Computed values

| formula | symmetry | case | theory | remark | result |
|---|---|---|---|---|---|
| TlSbP2S6 | P2_1, no. 4 | substitutional nitrogen impurity at the sulfur site (N_S), crystallographic site 2a located at 0.17, 0.41, 0.52 | r2SCAN+rVV10 with HSE06 band edges | further charges may be stable | transition level (+1/-1) above E_v 0.55 eV; transition level (+1/-1) below E_c 2.08 eV |
| hcp Ti | - | dilute Ca impurity | r2SCAN | it replaces Ti | solution enthalpy referenced to the pure solute element 2.14 eV; heat of solution ΔH_sol at the solubility limit 2.14 eV; solute-induced volume change 10.9 Å³ per solute atom; maximum binding energy between the solute and a neighbouring vacancy 0.68 eV |
| ordered Ga0.5Al1.5O3 | R-3, no. 148 | interstitial hydrogen (H_i) | DD-RSH-CAM | - | transition level (+1/-1) above E_v 6.41 eV; transition level (+1/-1) below E_c 2.31 eV |
| LiCa2C3H | P4/mbm | (110) surface, ending in Ca over C, from the bulk band edges | HSE06 | - | E_vac − E_CBM 1.17 eV |
| K3VO3S | P2_1/m, no. 11 | interstitial hydrogen (H_i) | HSE06 | - | donor level (+1/0) above E_v 2.30 eV; donor level (+1/0) below E_c 2.04 eV |
| Al2BiSb | I-42d, no. 122 | (001)-oriented surface, half a layer of Al termination above BiSb | r2SCAN+rVV10 | - | calculated forbidden gap width at the crystal surface 0.66 eV |
| Li2CoSiO4 | Pna2_1, no. 33 | (210)-oriented surface, 2 Li termination above 2 O | r2SCAN+U | - | specific surface energy 0.90 J m-2 |
| ordered Ga0.5Al0.5Sb | R3m, no. 160 | substitutional magnesium impurity at the gallium site (Mg_Ga), growth conditions giving the lowest defect formation energy | r2SCAN+rVV10 with HSE06 band edges | - | formation energy in the 0 charge state with the Fermi level at the valence band maximum 0.89 eV; formation energy in the -1 charge state with the Fermi level at the valence band maximum 0.92 eV |
| LuNi4As2 | P4_2/mnm, no. 136 | V_Ni migration, path: the easiest | r2SCAN on a learned potential's paths | - | activation energy for migration 1.04 eV |
| Sr4CaO5 | I4/m | Li on Ca's site | r2SCAN with HSE06 band edges | further charges may be stable | zero-phonon line (ZPL) for electron capture at q = 0 4.01 eV; reorganisation energy λ for electron capture by a centre of charge 0 0.87 eV; average phonon energy for electron capture in charge state 0 43 meV; lower limit of the Huang-Rhys parameter for electron capture at q = 0 20.2; classical electron capture barrier ΔE_b (initial charge 0) 2.84 eV; free-to-bound emission peak (radiative electron capture, initial q = 0) 3.14 eV |
| Ruddlesden-Popper Sr2TiO4 | I4/mmm, no. 139 | - | r2SCAN | - | calculated direct gap E_g^dir 2.59 eV |
| inverse perovskite Sr3GeO | Pnma, no. 62 | antisite oxygen on the germanium sublattice (O_Ge) | r2SCAN+rVV10 with HSE06 band edges | further charges may be stable | donor level (+1/0) above E_v 0.32 eV; donor level (+1/0) below E_c 0.41 eV |
| LuVO3 perovskite | - | lutetium–vanadium anti-site defect pair, charge: 0 | r2SCAN+U | - | E_f (close antisite pair) 2.05 eV |
| ZnAl2Te4 | I-4, no. 82 | substitutional nitrogen impurity at the tellurium site (N_Te), growth conditions giving the lowest defect formation energy | r2SCAN+rVV10 with HSE06 band edges | further charges may be stable | defect formation energy with E_F halfway between the VBM and CBM 2.43 eV |
| ordered Hf0.5Zr0.5O2 | Pc, no. 7 | tantalum–lanthanum defect pair (Ta_Hf–La_Zr), alloy with ordered site occupancy | HSE06 | some electrons of La_Zr–Ta_Hf(-4) may be the host's own; some electrons of Ta_Hf(-4) may be the host's own | association energy (Fermi level at the conduction band minimum, isolated defects minus complex) -0.04 eV |
| inverse spinel CuGa2O4 | Imma | (001) surface, ending in half a plane of Ga over 2 O, from the bulk band edges | HSE06 | - | VBM depth below vacuum 8.83 eV |